formula, symmetry, system, theory, remark, result
ReMoO6, Cmmm, -1.5% biaxial strain in the (100) plane, PET-MAD-S 1.6 (machine-learned potential), -, "strain energy per atom 9.545 meV atom⁻¹; average in-plane normal stress (+ tensile, − compressive) -7.195 GPa"
MoS₆W₂, -, "two-dimensional structure, ΔL/L_0 = +2.4% along the in-plane direction orthogonal to a shortest lattice vector, other dimensions clamped", PET-MAD-S 1.6 (machine-learned potential), -, strain energy per atom 7.484 meV atom⁻¹; 2D uniaxial stress σ (positive in tension) 3.311 N/m
AsO₆PbSb, P-31c, "(0001) biaxial strain, ε_∥ = +2.4%, ε_⊥ = 0", MACE-MPA-0 (machine-learned potential), -, "strain energy per atom 16.01 meV atom⁻¹; average in-plane normal stress (+ tensile, − compressive) 7.173 GPa"
Li3Te4TaO12, P1, -0.75% biaxial strain in the (001) plane, SevenNet-0 (machine-learned potential), -, "strain energy per atom 0.179 meV atom⁻¹; average in-plane normal stress (+ tensile, − compressive) -0.268 GPa"
alpha-Si3N4, P31c, +1.5% biaxial strain in the (0001) plane, DFT (PBEsol), -, "strain energy per atom 6.810 meV atom⁻¹; average in-plane normal stress (+ tensile, − compressive) 6.986 GPa"
Ag2InSn, P4/mmm, +2% biaxial strain in the (001) plane, DFT (PBEsol), doubtful, strain energy per atom 5.475 meV atom⁻¹
Mo₄TaTi, P2/m, -1.5% biaxial strain parallel to (001), PET-OMAD-S (machine-learned potential), -, "strain energy per atom 6.543 meV atom⁻¹; average in-plane normal stress (+ tensile, − compressive) -4.414 GPa"
MoS₄W, -, "two-dimensional structure, strained -0.5% along both in-plane axes", GFN1-xTB (tight binding), -, strain energy per atom 0.584 meV atom⁻¹; average in-plane stress (tensile positive) -0.631 N/m
GeLi₄O₆Si, Cm, +2.4% [001] uniaxial strain, PET-OMat-S (machine-learned potential), -, strain energy per atom 2.298 meV atom⁻¹; longitudinal stress in uniaxial tension (+) or compression (−) 2.938 GPa
GeRu₂Si, P2₁, "(001) biaxial strain, ε_∥ = -3%, ε_⊥ = 0", DFT (PBEsol), doubtful, strain energy per atom 40.38 meV atom⁻¹
AgAlTa₆, Pm-3, "(001) biaxial strain, ε_∥ = +1.5%, ε_⊥ = 0", EAM (force field), -, "strain energy per atom 9.995 meV atom⁻¹; average in-plane normal stress (+ tensile, − compressive) 5.611 GPa"
beta-ClCs, -, -2% [110] uniaxial strain, revPBE+D3, -, strain energy per atom 0.949 meV atom⁻¹; longitudinal stress in uniaxial tension (+) or compression (−) -0.331 GPa
Ga5Al3As2Sb6, Pm, +0.8% uniaxial strain along [010], PET-OMat-S+D3(BJ) (machine-learned potential), -, strain energy per atom 0.428 meV atom⁻¹; longitudinal stress in uniaxial tension (+) or compression (−) 0.613 GPa
InGaTe2, I222, "+2% uniaxial strain along [100], other dimensions held", PET-OMat-S (machine-learned potential), -, strain energy per atom 1.926 meV atom⁻¹; longitudinal stress in uniaxial tension (+) or compression (−) 0.967 GPa
Ca₃PSb, Pmm2, -0.75% biaxial strain parallel to (010), DFT (PBE), -, "strain energy per atom 0.688 meV atom⁻¹; average in-plane normal stress (+ tensile, − compressive) -0.376 GPa"
Au₂GeNa₂Pb, Cm, +3% biaxial strain parallel to (001), PET-OMAD-S (machine-learned potential), -, "strain energy per atom 7.646 meV atom⁻¹; average in-plane normal stress (+ tensile, − compressive) 1.870 GPa"
Y3ScO6, R3, "+1% biaxial strain in the (10-10) plane, other dimensions held", PET-OMAD-S (machine-learned potential), -, "strain energy per atom 2.788 meV atom⁻¹; average in-plane normal stress (+ tensile, − compressive) 3.240 GPa"
Bi₂GeSb₂Se₇, P3m1, +0.5% biaxial strain parallel to (0001), DFT-LDA, -, "strain energy per atom 0.383 meV atom⁻¹; average in-plane normal stress (+ tensile, − compressive) 0.491 GPa"
lonsdaleite Ge, -, +1% [11-20] uniaxial strain, rev-vdW-DF2, -, strain energy per atom 0.708 meV atom⁻¹; longitudinal stress in uniaxial tension (+) or compression (−) 1.008 GPa
Hf₂MoSi₄Ti, Pm, +2% biaxial strain parallel to (001), r2SCAN meta-GGA, doubtful, strain energy per atom 10.78 meV atom⁻¹
BiGe₂Sb₃Te₈, Pm, -2% biaxial strain parallel to (001), rev-vdW-DF2, -, "strain energy per atom 5.724 meV atom⁻¹; average in-plane normal stress (+ tensile, − compressive) -1.461 GPa"
CuNi, C2/m, "+1.2% shear, axes [001] and [010]", MACE-MPA-0 (machine-learned potential), -, strain energy per atom 0.400 meV atom⁻¹; shear stress 0.936 GPa
cubic BaO₃Zr, -, -0.8% [111] uniaxial strain, PET-OMAD-S (machine-learned potential), -, strain energy per atom 0.602 meV atom⁻¹; longitudinal stress in uniaxial tension (+) or compression (−) -1.651 GPa
tetragonal Ru₂Si₃, -, +0.75% biaxial strain parallel to (001), SevenNet-l3i5 (machine-learned potential), -, "strain energy per atom 1.441 meV atom⁻¹; average in-plane normal stress (+ tensile, − compressive) 2.251 GPa"
Ta3NbO10, Pm, +3% shear strain between [100] and [001], MACE-MPA-0+D3(BJ) (machine-learned potential), -, strain energy per atom 2.912 meV atom⁻¹; shear stress 1.645 GPa
O₆Sr₂TiV, P4/mmm, "+2.25% shear, axes [100] and [001]", PET-OMat-S (machine-learned potential), -, strain energy per atom 1.937 meV atom⁻¹; shear stress 2.276 GPa
Mo₃Te₈W, Pmm2, +2% biaxial strain parallel to (010), rev-vdW-DF2, -, "strain energy per atom 9.395 meV atom⁻¹; average in-plane normal stress (+ tensile, − compressive) 2.834 GPa"
As₂Bi₂Nb₃Ta, Pmm2, +4.5% [001] uniaxial strain, MACE-MPA-0 (machine-learned potential), -, strain energy per atom 8.279 meV atom⁻¹; longitudinal stress in uniaxial tension (+) or compression (−) 2.867 GPa
L12 FeNi₃, -, +0.8% biaxial strain parallel to (110), SevenNet-l3i5 (machine-learned potential), -, "strain energy per atom 1.589 meV atom⁻¹; average in-plane normal stress (+ tensile, − compressive) 2.862 GPa"
O₆Sb₂W, Aea2, +3% biaxial strain parallel to (010), DFT (PBEsol), -, "strain energy per atom 5.478 meV atom⁻¹; average in-plane normal stress (+ tensile, − compressive) 1.850 GPa"
HfZrTi2Se8, P3m1, +1% biaxial strain in the (0001) plane, r2SCAN+D3(BJ), -, "strain energy per atom 1.846 meV atom⁻¹; average in-plane normal stress (+ tensile, − compressive) 1.375 GPa"
PtNiGeSi, P21/m, +2.25% shear strain between [001] and [010], SevenNet-l3i5 (machine-learned potential), -, strain energy per atom 0.419 meV atom⁻¹; shear stress 0.416 GPa